Simulation summary

Calculations on LaMnSbN (P4/nmm, tetragonal) with r²SCAN+rVV10 yield a formation energy of -0.8 eV/atom.